r2SCAN+rVV10 gives C11H11CdN3O8 (#2) an elastic modulus c11 of 32.9 GPa, an elastic modulus c12 of 26.5 GPa, an elastic modulus c13 of 18.5 GPa, an elastic modulus c22 of 30.0 GPa, an elastic modulus c23 of 15.2 GPa and an elastic modulus c33 of 33.9 GPa. r²SCAN predicts that Y5O10Se2Br3 (#12) has an average volume of yttrium atoms by Bader partitioning of 12.9 Å³, an average volume of selenium atoms by Bader partitioning of 14.6 Å³, an average volume of bromine atoms by Bader partitioning of 34.8 Å³ and an average volume of oxygen atoms by Bader partitioning of 13.7 Å³. r²SCAN gives Sn3GaPt4Y2 (#115) an ε′(633 nm) of -2.0 and an imaginary dielectric function ε_2(633 nm) of 9.9. r²SCAN predicts that Zn4HfMg (#191) has an ε_2 at 3 eV excluding the intraband (Drude) term of 16 and an ε_2 at 5 eV excluding the intraband (Drude) term of 9.6.